DFT results

Task: estimate the r2SCAN result for KAg2AlF6 (space group R-3).
Answer: electrons per atom (filled shells, F 2p) 5.7 and band centre from the valence band top (filled shells, F 2p) -3.42 eV

Q: What does r2SCAN give for Ca4ReN5 (space group I4)?
A: The electrons per atom (filled shells, Re 5d) is 4.3, the band centre from the valence band top (filled shells, Re 5d) is -4.28 eV, the electrons per atom (filled shells, N 2p) is 4.5 and the band centre from the valence band top (filled shells, N 2p) is -1.93 eV.

Q: What does r2SCAN give for CrNiPt6 (space group P4/mmm)?
A: The electrons per atom (filled shells, Cr 3d) is 4.9, the band centre from the Fermi level (filled shells, Cr 3d) is -2.24 eV, the electrons per atom (filled shells, Ni 3d) is 8.7, the band centre from the Fermi level (filled shells, Ni 3d) is -1.99 eV, the electrons per atom (filled shells, Pt 5d) is 8.9 and the band centre from the Fermi level (filled shells, Pt 5d) is -3.68 eV.

Q: What does r2SCAN give for Pd5Zn3 (space group Pbam)?
A: The electrons per atom (filled shells, Pd 4d) is 9.5, the band centre from the Fermi level (filled shells, Pd 4d) is -2.72 eV, the electrons per atom (filled shells, Zn 3d) is 10 and the band centre from the Fermi level (filled shells, Zn 3d) is -7.08 eV.

Q: What does r2SCAN give for gamma′-Co4N?
A: The electrons per atom (filled shells, Co 3d) is 7.7, the band centre from the Fermi level (filled shells, Co 3d) is -2.77 eV, the electrons per atom (filled shells, N 2p) is 4.3 and the band centre from the Fermi level (filled shells, N 2p) is -7.27 eV.

Task: estimate the r²SCAN+rVV10 result for C5H6AgNO3 (space group P21).
Answer: electrons per atom (filled shells, Ag 4d) 9.8, band centre from the valence band top (filled shells, Ag 4d) -1.96 eV, electrons per atom (filled shells, C 2p) 2.5, band centre from the valence band top (filled shells, C 2p) -5.69 eV, electrons per atom (filled shells, O 2p) 4.7 and band centre from the valence band top (filled shells, O 2p) -4.01 eV

Task: estimate the r2SCAN result for YMg2Pt2 (space group I4/mmm).
Answer: electrons per atom (filled shells, Y 4d) 2.0, band centre from the Fermi level (filled shells, Y 4d) -2.88 eV, electrons per atom (filled shells, Pt 5d) 9.3 and band centre from the Fermi level (filled shells, Pt 5d) -3.37 eV

Q: What does r²SCAN+rVV10 give for C4H12N2O8SeU (space group C2/m)?
A: The electrons per atom (filled shells, N 2p) is 2.1, the band centre from the valence band top (filled shells, N 2p) is -6.52 eV, the electrons per atom (filled shells, H 1s) is 0.6, the band centre from the valence band top (filled shells, H 1s) is -4.54 eV, the electrons per atom (filled shells, U 6d) is 1.7 and the band centre from the valence band top (filled shells, U 6d) is -3.26 eV.